trigonal NbPt2Se5Te in P3m1 | r²SCAN+rVV10 | density of states within about 0.2 eV of the Fermi level 0.290 states/eV per atom | shear modulus (Hill average) 25.53 GPa | Young's modulus (Hill average) 63.51 GPa | elastic constant C11 145.9 GPa | elastic constant C12 43.81 GPa | elastic constant C13 22.54 GPa
Mn2RhAuSb2 in P-4m2 | DFT-LDA | magnetic moment 1.33 μB per atom
BaPd4O8 in R-3m | hybrid DFT (HSE06) (remark: doubtful: it includes the strain energy of another functional's geometry) | formation energy -0.61 eV per atom
NiRuF6 in P312, -3% uniaxial strain along [1-100], other dimensions held | MACE-MPA-0 (machine-learned potential) | energy relative to the unstrained cell 3.690 meV/atom | uniaxial stress, positive in tension -3.316 GPa
trigonal ordered Ta0.5Nb0.5N in P-3m1, (11-20) in-plane biaxial strain of +1.5%, no out-of-plane cell relaxation | DFT (PBEsol) (remark: doubtful) | mean Fermi velocity 4.371 10⁵ m/s
Kr in P63/mmc | HSE06+D3 | volume 55.6 Å³ per atom
rhombohedral In4GaN4Bi in R3m | SevenNet-0 (machine-learned potential) | volume 18.7 Å³ per atom
tetragonal IrCuO4 in I41md | DFT (PBEsol) | elastic constant C33 352.0 GPa | elastic constant C44 51.06 GPa | Poisson's ratio (Hill average) 0.362 | longitudinal speed of sound in a polycrystal 5.828 km/s | transverse speed of sound in a polycrystal 2.708 km/s | elastic Debye temperature 420.0 K
CdIn3Ir4Rh4Al4 in P-43m | SOGGA | formation energy -0.51 eV per atom
orthorhombic SrRuS3 in Pnma | MACE-MPA-0 (machine-learned potential) | formation energy -0.82 eV per atom
tetragonal ordered K0.5Na0.5TlCl4 in I-4, uniaxial strain ∥ [100]: -3% | GLLB-SC | electron effective mass 0.69 electron masses
tetragonal C4H12F2CuN20 in P4nc | HSE06+D3(BJ) | magnetic moment 0.03 μB per atom